Compound; Space group; System; Functional; Remark; Result
cubic Si; Fd-3m, cubic; Cu substituting for Si at the 30° Shockley partial, Burgers vector 1/6⟨112⟩, line along ⟨110⟩, glide plane (111), core structure: glide set, with its core atoms paired along the line, one defect per 15.4 Å of line; DFT (r2SCAN); -; "nearest-neighbor distance of Cu in bulk, q = -1 2.28 Å; Löwdin partial charge of Cu in the bulk for the -1 charge state 0.78 e"
InP; F-43m; interstitial Cu at the In core of the Lomer edge dislocation, Burgers vector 1/2⟨110⟩, line along ⟨110⟩, glide plane (001), core structure: 5/7 ring, one defect per 16.7 Å of line; DFT (r2SCAN); the crystal between the cell's cores is strongly sheared; "nearest-neighbor distance of Cu in bulk, q = +1 2.38 Å; Löwdin partial charge of Cu in the bulk for the +1 charge state 0.81 e"
GaN; P63mc; interstitial Cu at the perfect basal screw dislocation, Burgers vector 1/3⟨11-20⟩, line along ⟨11-20⟩, core structure: shuffle set, in the middle of a six-membered ring, one defect per 12.7 Å of line; DFT (r2SCAN); -; "nearest-neighbor distance of Cu in bulk, q = +1 1.99 Å; Löwdin partial charge of Cu in the bulk for the +1 charge state 0.98 e"